Computed values

DFT (r2SCAN) gives Sr2EuMoO6 [P2_1/c, #14] a mean net atomic charge of Sr from Bader analysis of 1.62 e, a mean net atomic charge of Eu from Bader analysis of 1.81 e, a mean net atomic charge of Mo from Bader analysis of 2.75 e and a mean net atomic charge of O from Bader analysis of -1.30 e. DFT (r2SCAN) gives NH4ScAs2O7 [P2_1/c, #14] a conduction-band density-of-states effective mass of 0.61 m₀, an effective density of states in the conduction band at room temperature of 1.2e+19 per cm³, an energy separation between the two lowest conduction bands of 0.48 eV, a m_h* of 5.2 m₀, an effective hole mass for density of states calculations of 5.7 m₀ and a 300 K effective density of valence-band states N_V of 3.4e+20 per cm³. r²SCAN+U gives potassium chromium trifluoride [I4/mcm, #140] a n(K 3p) per atom summed over filled states of 6.0, an occupied K 3p band center relative to the valence band maximum of -14.75 eV, a n(Cr 3d) per atom summed over filled states of 4.3, an occupied Cr 3d band center relative to the valence band maximum of -2.00 eV, a n(F 2p) per atom summed over filled states of 5.7 and an occupied F 2p band center relative to the valence band maximum of -6.41 eV. r²SCAN+U gives Y2W2O7 [C2/m] a mean net atomic charge of Y from Bader analysis of 2.27 e, a mean net atomic charge of W from Bader analysis of 2.48 e and a mean net atomic charge of O from Bader analysis of -1.36 e. r²SCAN+U predicts that Cu2Mg3(PO4)3 [C2/c, #15] has a V/N of 10.9 Å³/atom. hybrid DFT (HSE06) gives Sr6Bi2AsSe [P2_1/c, #14] a calculated VBM–CBM gap of 0.00 eV. DFT (r2SCAN) gives La2PdPt6B [R-3m] a density of states at the Fermi energy of 0.70 per eV per atom. hybrid DFT (HSE06) predicts that Na2HgThS4 [P2/m, #10] has a calculated VBM–CBM gap of 1.98 eV. r²SCAN+rVV10 predicts that SrCaMgCl6 [P-31c] has an in-plane (ab) hole effective mass of 18 m₀ and a hole effective mass along [001] of 1.4 m₀. DFT (r2SCAN) gives Ba2RhTiO6 [Fm-3m, #225] a single-crystal elastic constant C11 of 305 GPa, a single-crystal elastic constant C12 of 115 GPa and a single-crystal elastic constant C44 of 108 GPa. r²SCAN+rVV10 gives La5As4Te [C2/m, #12] a DOS at E_F with SOC of 0.25 per eV per atom. DFT (r2SCAN) gives LaPt5Sn2 [Immm, #71] an unscreened Drude plasma energy of 3.62 eV, a smallest principal Drude plasma energy ħω_p of 3.56 eV, a first (lowest) plasmon energy of 12.63 eV, a plasmonic quality factor −ε_1/ε_2 at 633 nm of 0.22, a solar absorptance α_s (opaque) of 40 % and a luminous transmittance of a 10 nm thick film of 25 %. DFT (r2SCAN) gives Sc2Pd9Au [P4/mmm] an absorption cross section per particle volume (C_abs/V) for a small sphere immersed in water, 400 to 700 nm of 12 μm²/μm³ and an absorption cross section per particle volume (C_abs/V) for a small sphere immersed in water, 700 to 1350 nm of 6.3 μm²/μm³. DFT (r2SCAN) predicts that Ag2TiV2Se6 [C2/m, #12] has a first-neighbor distance r(V–Se) of 2.51 Å, a first-neighbor distance r(Ti–Se) of 2.54 Å and a first-neighbor distance r(Ag–Se) of 2.76 Å. r²SCAN+U predicts that MgV2O4 [Pbcm, #57] has a hole effective mass along [001] of 11 m₀, a hole effective mass along the b axis of 13 m₀ and a hole mass along the a-axis of 17 m₀. DFT (r2SCAN) gives YTi [Pbcm, #57] a shortest Ti–Ti distance of 2.82 Å and a first-neighbor distance r(Y–Ti) of 3.04 Å.